Computed values

PBE predicts that ordered Ta0.75Nb0.25C [Pmmm] (+0.75% uniaxial strain along [001]) has an a-axis length of 3.161 angstrom, a b lattice parameter of 4.460 angstrom, a c lattice constant of 6.389 angstrom, a density ρ of 12.60 g cm⁻³, a nearest-neighbor distance averaged over all atoms of 2.230 angstrom and a distance from tantalum to the closest atom in its first coordination shell of 2.230 angstrom.

PBE+D3(BJ) gives WMoO4 [P-6m2] (+1% uniaxial strain along [1-100], other dimensions held) a computed band gap of 0.33 eV.

PBEsol gives Ta1 Zn2 [Fd-3m] a bulk modulus B_0 of 179 GPa.

PET-OMat-S (machine-learned potential) predicts that A-La2O3 has an elastic constant C44 of 54.99 GPa.

HSE06@PBE gives SnSSe [P63mc] a computed lowest direct band-gap energy E_dir of 1.559 eV.

PBE+D3(BJ) predicts that Se5 Ta1 Te3 W3 [Pm] (+1.5% uniaxial strain along [100]) (remark: doubtful: the cell may not be fully relaxed) has a DOS within ~0.4 eV of E_F of 0.300 states/eV per atom, an elastic strain energy of 2.544 meV atom⁻¹ and a tension-positive uniaxial stress of 2.131 GPa.

PBE gives C1 La1 Mn2 [P6_222] a magnetic moment per atom of 1.22 Bohr magnetons per atom.

GLLB-SC predicts that ordered Cd0.25Zn0.75S0.75Se0.25 [Pm] (+1% biaxial strain in the (001) plane) has a computed band gap of 2.86 eV.